[r2SCAN+SOC] Si2CGe (space group P3m1), +0.8% biaxial strain in the (0001) plane: DOS within ~0.2 eV of E_F = 0.171 states/eV per atom, avg. Fermi velocity v_F = 4.404 10⁵ m/s, strain energy = 1.389 meV per atom, half-trace of the in-plane stress tensor (compression negative) = 1.842 GPa
[HSE06 hybrid DFT] HfGe₂ (hafnium germanide) (space group P6₂22): DOS within ~0.2 eV of E_F = 0.301 states/eV per atom
[r2SCAN+rVV10] ZrWCoSi2 (space group I-4m2): DOS within ~0.2 eV of E_F = 0.575 states/eV per atom, spin polarization near the Fermi level = -17.51 %, maximum atom-resolved spin moment = 1.559 Bohr magnetons
[HSE06 hybrid DFT] intermetallic ScMoCr₄ (space group F4̄3m): DOS within ~0.2 eV of E_F = 0.424 states/eV per atom
[DFT (PBEsol)] B4N3As (space group P3m1), -1.2% biaxial strain in the (0001) plane: DOS within ~0.2 eV of E_F = 0.188 states/eV per atom, strain energy = 3.748 meV per atom
[DFT-LDA] AuCu I, uniaxial strain ∥ [100]: -1%: DOS within ~0.2 eV of E_F = 0.256 states/eV per atom, avg. Fermi velocity v_F = 11.09 10⁵ m/s
[HSE06 hybrid DFT] ZrPt₃Si₂ (zirconium platinum silicide) (space group P6/mmm), lattice parameters set to ZrCo₃Si₂ values: DOS within ~0.2 eV of E_F = 0.324 states/eV per atom
[DFT (PBEsol)] In₃GaPSb₃ (space group R3m), pressurized to 0.5 GPa: DOS within ~0.2 eV of E_F = 0.045 states/eV per atom
[DFT-LDA] FeSi2 (space group Fm-3m): DOS within ~0.2 eV of E_F = 0.840 states/eV per atom, avg. Fermi velocity v_F = 4.207 10⁵ m/s
[rSCAN] Sn₅Ge₄Si (space group R3m): DOS within ~0.2 eV of E_F = 0.104 states/eV per atom
[HSE03] intermetallic NbVAu₂ (space group P4/mmm), (110) in-plane biaxial strain of +0.75%: DOS within ~0.2 eV of E_F = 0.741 states/eV per atom, avg. Fermi velocity v_F = 3.937 10⁵ m/s, strain energy = -0.142 meV per atom, half-trace of the in-plane stress tensor (compression negative) = 0.696 GPa
[mBEEF] TiMoS3Te (space group P3m1): DOS within ~0.2 eV of E_F = 0.398 states/eV per atom, maximum atom-resolved spin moment = 0.091 Bohr magnetons
[GAM] D022 VPd3 (space group I4/mmm), +4.5% shear strain between [100] and [001]: DOS within ~0.2 eV of E_F = 1.140 states/eV per atom, avg. Fermi velocity v_F = 2.464 10⁵ m/s, spin polarization near the Fermi level = 44.69 %, maximum atom-resolved spin moment = 1.900 Bohr magnetons
[r2SCAN meta-GGA] CuTiF₆ (copper titanium fluoride) (space group Fm3̄m): DOS within ~0.2 eV of E_F = 0.470 states/eV per atom, spin polarization near the Fermi level = -100 %, maximum atom-resolved spin moment = 0.828 Bohr magnetons
[DFT (PBEsol)] Ta₆O (tantalum oxide) (space group C2/m), pressurized to 5 GPa: DOS within ~0.2 eV of E_F = 0.512 states/eV per atom
[r2SCAN meta-GGA] Cu2Ga3 (space group P-3m1), +1.5% uniaxial strain along [0001]: DOS within ~0.2 eV of E_F = 0.346 states/eV per atom, strain energy = 1.606 meV per atom, uniaxial stress σ (positive in tension) = 1.887 GPa
[OFR2] intermetallic NiAu₃ (space group P4/mmm): DOS within ~0.2 eV of E_F = 0.611 states/eV per atom, avg. Fermi velocity v_F = 4.314 10⁵ m/s
[DFT (PBEsol)] intermetallic Zr₂ZnAl (space group I4/mmm): DOS within ~0.2 eV of E_F = 0.740 states/eV per atom, avg. Fermi velocity v_F = 4.163 10⁵ m/s, G_VRH = 44.73 GPa, E_VRH = 118.1 GPa, stiffness matrix element C11 = 160.6 GPa, stiffness matrix element C12 = 72.00 GPa
[mBEEF] Ga2PSb (space group P3m1), -1% uniaxial strain along [1-100]: DOS within ~0.2 eV of E_F = 0.024 states/eV per atom
[r2SCAN meta-GGA] Mg₂Pt₄Ag₂B (magnesium platinum silver boride) (space group I4/mmm): DOS within ~0.2 eV of E_F = 0.234 states/eV per atom
[HSEsol] intermetallic Rh₅Pt (space group P4/mmm): DOS within ~0.2 eV of E_F = 0.910 states/eV per atom
[DFT (PBEsol)] In₂Al₂N₃Sb (space group Pm): DOS within ~0.2 eV of E_F = 0.186 states/eV per atom
[HSE03+SOC] BaAu₂As₂ (barium gold arsenide) (space group P2₁/m): DOS within ~0.2 eV of E_F = 0.358 states/eV per atom
[HSE06 hybrid DFT] intermetallic Au₄Li (space group I4/mmm): DOS within ~0.2 eV of E_F = 0.260 states/eV per atom
[r2SCAN meta-GGA] Mg4Au2In (space group R-3m): DOS within ~0.2 eV of E_F = 0.326 states/eV per atom
[DFT (PBEsol)] intermetallic VFe₂Cu (space group I4̄m2) (remark: doubtful): DOS within ~0.2 eV of E_F = 0.760 states/eV per atom, avg. Fermi velocity v_F = 3.008 10⁵ m/s, spin polarization near the Fermi level = -44.23 %, G_VRH = 74.50 GPa, E_VRH = 198.9 GPa, stiffness matrix element C11 = 238.6 GPa
[DFT-LDA] TiHfGe (space group P4/nmm) (remark: doubtful: the average over energy may be far from the value at the Fermi level itself, and can even change the other way): DOS within ~0.2 eV of E_F = 0.845 states/eV per atom
[DFT-LDA] ZrSi₂ (zirconium silicide) (space group P6₂22): DOS within ~0.2 eV of E_F = 0.467 states/eV per atom
[AM05+SOC] CoPdAgIn (space group Pmmm), +1.5% shear strain between [001] and [010]: DOS within ~0.2 eV of E_F = 1.075 states/eV per atom, maximum atom-resolved spin moment = 1.378 Bohr magnetons, magnitude of the largest atomic orbital magnetic moment = 0.144 Bohr magnetons
[vdW-DF3-opt1] TaHfSi (space group Fmmm): DOS within ~0.2 eV of E_F = 0.548 states/eV per atom
[DFT (PBEsol)] intermetallic MnNi₇ (space group Fm3̄m): DOS within ~0.2 eV of E_F = 1.253 states/eV per atom, spin polarization near the Fermi level = -52.18 %, G_VRH = 108.8 GPa, E_VRH = 279.8 GPa, stiffness matrix element C11 = 305.5 GPa, stiffness matrix element C12 = 173.8 GPa
[HSE06 hybrid DFT] YPdHgGe₂ (yttrium palladium mercury germanide) (space group I4̄m2): DOS within ~0.2 eV of E_F = 0.187 states/eV per atom, G_VRH = 38.02 GPa, E_VRH = 101.1 GPa, stiffness matrix element C11 = 141.3 GPa, stiffness matrix element C12 = 71.06 GPa, stiffness matrix element C13 = 77.78 GPa